Simulation summary

## gas-phase dissociative ionization e⁻ + Hf(CH2Ph)Cl3 → Hf(CH2Ph)Cl2⁺ (rearranged) + Cl + 2 e⁻
B2GP-PLYP-D3(BJ)//ωB97X-D3(BJ) results
remark: not checked against measurements
thermodynamic energy threshold E_thr at 0 K: 10.70 eV

## CpH adsorbed on Sc/Si-terminated ScSi(010) (axes c < a < b)
optB88-vdW//rev-vdW-DF2 results
remark: the same calculation in rev-vdW-DF2 missed its lab check on binding energies
harmonic-oscillator adsorption free energy at 10 Pa, 200 °C: -0.28 eV
harmonic-oscillator adsorption free energy at 10 Pa, 300 °C: -0.02 eV
harmonic-oscillator adsorption free energy at 10 Pa, 400 °C: 0.23 eV

## Cp adsorbed on W(110)
r2SCAN+rVV10//rev-vdW-DF2 results
remark: the same calculation in rev-vdW-DF2 missed its lab check
formation energy w.r.t. CH₄(g) + H₂(g): 3.92 eV

## LiNbO₃ [R3c, #161], LiNbO₃-type, uniaxial tension along [101̄1̄], other stress components relaxed
PBEsol results
remark: the same calculation in r2SCAN missed its lab check
theoretical tensile strength, taken at the first true-stress peak: 7.59 GPa

## clean Mo(110) surface, reaction Ru(tmm)(CO)3 → Ru(tmm)(CO)2* + CO* (Ru(tmm)(CO)3 = tricarbonyl(trimethylenemethane)ruthenium) at a full inhibitor layer of aniline (bound by aniline → C6H6N* + ½ H2; 2.6 per nm²), lateral cell area 1.54 nm², under 10 Pa of gas
transition-state theory on optB88-vdW//r2SCAN+rVV10 results
remark: not checked against measurements; from a constrained structure, not a true saddle; the inhibitors move aside, over an unknown barrier; the top may be a constrained point on the way into the layer; with estimated vibrations
Arrhenius activation energy for reaction from the adsorbed state (250 °C): 1.22 eV
log k (base 10, k in s⁻¹) for the surface reaction from the adsorbed state at 250 °C: -1.0
log10 of the reverse rate constant in s⁻¹ at 250 °C: 4.1
log10 of the forward rate per site in s⁻¹ at 250 °C, ignoring the reverse reaction: -9.6

## gaseous Rh(acac)3, name: tris(acetylacetonato)rhodium
ωB97M-V//ωB97X-D3(BJ) results
ΔE for cation relaxation from the neutral equilibrium structure: -0.27 eV

## wurtzite-type AlN with gallium substituted on 16.7% of the cation sites, stress-free, Al₄₀Ga₈N₄₈ SQS supercell, one configuration
LDA results
ε_11^S (static, ⊥ c): 8.32
static dielectric constant parallel to c at constant strain, ε_∥^S: 9.66

## low-density amorphous InGaZnO₄ (5.24 g/cm³), In atom (bonded to 5 O and 1 H; to 5 O without the defect; 1.96 Å from the defect) at interstitial H (charge -1; as H on metal; nearest metals Ga at 1.6 Å, In at 2.0 Å, Ga at 2.9 Å, Ga at 3.1 Å and Ga at 3.1 Å)
HSE06 on r2SCAN geometries results
remark: such values missed their lab check, which had only other elements; a learned potential made the glass; usually not the lowest form at this charge; the sign means little, as η is near 1
indium-115 quadrupolar coupling C_Q: 116 MHz

## amorphous indium gallium zinc oxide with an atomic ratio of In:Ga:Zn = 2:1:2, O atom (bonded to 3 In and 1 Zn; 3.06 Å from the defect) at an O vacancy holding two H (charge 0; as two H on metals; the missing O was bonded to 2 In and 2 Zn; nearest metals In at 2.2 Å, In at 2.2 Å, Zn at 2.6 Å, Zn at 3.1 Å and In at 3.7 Å)
HSE06 on r2SCAN geometries results
remark: such values missed their lab check; a learned potential made the glass
C_Q (e²qQ/h) of ¹⁷O: -1.87 MHz

## hydroxylated m-HfO₂(1̄11) slab with 2.3 singly coordinated and 2.3 bridge-bonded OH groups per nm² of surface, surface O atom (bonded to 3 Hf, and to Hf of the adsorbate; 1.2 Å below the adsorbate-free surface's top heavy atom) beside the adsorbed product of the step O-Hf(C5H5)(NMe2)2* + O3 → O-Hf(NMe2)2(C5H5O3)* (earlier: HfCp(NMe2)3 binds at O-H and loses NMe2 as HNMe2), areal coverage of 0.76 per square nanometer
r2SCAN on r2SCAN+rVV10 geometries results
remark: the product may have lower forms
ground-state q_Bader(O): -1.36 e
final-state Bader charge of O, including the core-hole charge: -0.83 e

## adsorbed TiBr₂ on the Al-terminated γ-TiAl(110) surface
rev-vdW-DF2 results
Bader charge on the adsorbate (net): -0.40 e
work function change upon adsorption at one adsorbate per 1.37 nm²: 0.18 eV
top harmonic vibrational frequency of the adsorbed species: 297 cm^-1

## (La,Ce):Hf₀.₅Zr₀.₅O₂, tetragonal P42/nmc, 12.5% La plus 6.25% Ce cation-site substitution with compensating vacancies on 3.12% of O sites, stress-free, Hf₁₃Zr₁₃La₄Ce₂O₆₂ SQS supercell, one configuration
HSE06 on r2SCAN+rVV10 geometries results
remark: not checked against measurements; the polar phase is strongly distorted; the tetragonal cell is distorted, and is tetragonal only on average
E_HOMO − E_HOMO(polar Pca2_1 phase), anion-aligned: 0.05 eV
conduction-band-minimum shift from the polar Pca21 phase's value, anion-aligned: 0.17 eV

## RuAl [Pm3̄m, #221], Cu substituting for Ru at the unstable stacking fault for [001] slip on the (110) plane
r2SCAN results
remark: not checked against measurements; the reference site may not be converged; this method probably overstates the magnetism; the straight path's top, though a path that relaxes sideways is lower
ΔE_seg (site adjacent to the fault plane, nearest position, negative = segregation favored): 0.299 eV
ΔE_seg (most favorable site near the fault, negative = segregation favored): -0.017 eV

## amorphous Ta2O5 with 4.7 OH per nm², reaction O-H* + Hf(NMe2)4 → O-Hf(NMe2)3* + HNMe2 (Hf(NMe2)4 = tetrakis(dimethylamido)hafnium) at a full inhibitor layer of acetylacetone (enol) (bound by Hacac + OH* → C5H7O2* + H2O; 3.1 per nm²), 1.27 nm² cell
r2SCAN+rVV10 results
remark: not checked against measurements; one patch of a glass that a learned potential made; the separated products may be too high; the slab has a lower form
ΔE_rxn (separated reactants → separated products): -1.83 eV

## rearranged form of bare C54-TiSi2(001), after adsorbing 5.1 Cl per nm², reaction HCl(g) → Cl(surface) + 1/2 H2(g), 1.57 nm² surface cell
RPBE//r2SCAN+rVV10 results
remark: not checked against measurements; a rebuilt layer, which a real surface needn't reach
coverage-averaged reaction energy, 0 → this coverage: -1.40 eV

## hydroxylated wurtzite ZnO(0001) surface at a bridging OH coverage of 5.6 nm⁻², band of the bend of OH bonded to three Zn (the higher in wavenumber of 2 such; 2 modes per cell) at the reacting site before the step O-H* + SiMe3(NMe2) → O-SiMe3* + HNMe2, cell area 1.1 nm²
PBEsol results
remark: not checked against measurements; the slab has an unscreened polarization field
integrated IR absorption intensity per cell, polarised along the surface normal: 1.7 km/mol